First-principles data

r²SCAN+rVV10 gives a (021) slab of α-As2Se3 (outermost layer a half layer of Se, subsurface 2 As (out of As3Se2), Se (out of AsSe), AsSe (out of As2Se), Se, Se, As, a half layer of Se and 2 Se, from the bulk band edges) an EA of 3.9 eV.
r²SCAN+rVV10 predicts that intermetallic BaSr3Ir (space group No. 4) has a center-to-center distance between adjacent layers in the bulk of 8.67 Å and a minimum interlayer atom–atom distance of 4.38 Å.
r²SCAN with HSE06 band edges gives Er at the Cd position in ordered Cd0.25Zn0.75Se (space group No. 215) (remark: 4f levels left out) a (+/0) CTL above the VBM of 2.08 eV and a (+/0) CTL below the CBM of 0.02 eV.
r²SCAN gives the (01-12) surface of Mg2B (space group R3m) (ending in half a plane of Mg over Mg) a work function φ of 3.6 eV.
r²SCAN with HSE06 band edges gives S vacancy in ScInS2 (space group R-3m) (in the growth that favours it most) a formation energy with the Fermi level at midgap of 1.82 eV.
r²SCAN gives a (201) slab of iron oxide Fe5O7 (space group No. 12) (outermost layer a half layer of O, subsurface FeO) an outward shift δz of outer O atoms with respect to mid-slab of 0.36 Å.
r²SCAN predicts that a dilute Al impurity in hafnium zinc nitride Hf3Zn3N (space group No. 227) (remark: it replaces Zn; with a chemical potential of -0.34 eV for the replaced atom) has a dissolution energy from the elemental solute of -0.69 eV.
HSE06 predicts that F at the O position in Mo2O4(P2O7) (space group No. 62) (on the 4c site with fractional coordinates (0.05, 0.25, 0.08)) has a (+/0) CTL above the VBM of 2.52 eV and a (+/0) CTL below the CBM of 1.70 eV.
r²SCAN predicts that a (100) slab of intermetallic La3AgZn2 (space group No. 123) (outermost layer a half layer of La, subsurface AgZn2) has an azimuthally averaged tensile surface stress of 0.2 N/m.
r²SCAN gives a (310) slab of K3O(NO2) (space group No. 108) (outermost layer O, subsurface a half layer of N and K, from the bulk band edges) an E_vac − E_VBM of 2.6 eV.
HSE06 gives N at the S position in BaTeS3 (space group No. 62) (8d: 0.12, 0.51, 0.84) a (3+/2+) CTL above the VBM of 0.07 eV, a (3+/2+) CTL below the CBM of 2.61 eV, a (0/−) CTL above the VBM of 1.15 eV and a (0/−) CTL below the CBM of 1.54 eV.
HSE06 predicts that Fe at the Ti position in antiferrodistortive SrTiO3 (remark: sensitive to the host's soft mode; the perfect host can distort, which the reference lacks) has a (+/−) CTL above the VBM of 0.85 eV, a (+/−) CTL below the CBM of 2.54 eV, a (−/2−) CTL above the VBM of 3.15 eV and a (−/2−) CTL below the CBM of 0.23 eV.
HSE06 predicts that the H interstitial in indium tin oxide In4Sn3O12 (space group No. 1) has a (+/0) CTL above the VBM of 2.75 eV and a (+/0) CTL below the CBM of 0.00 eV.
r²SCAN gives a (001) slab of bandylite (Cu[B(OH)4]Cl) (outermost layer Cl, subsurface 4 H, from the bulk band edges) an E_vac − E_VBM of 6.9 eV.
r²SCAN predicts that a (100) slab of β-CaB4O7 (outermost layer CaO, subsurface B, from the bulk band edges) has an E_vac − E_VBM of 5.7 eV.
HSE06 gives an O interstitial in BaGa2Ge2O8 (space group No. 14) a (2+/+) CTL above the VBM of 0.76 eV, a (2+/+) CTL below the CBM of 4.56 eV, a (+/0) CTL above the VBM of 1.24 eV, a (+/0) CTL below the CBM of 4.08 eV, a (0/−) CTL above the VBM of 3.25 eV and a (0/−) CTL below the CBM of 2.07 eV.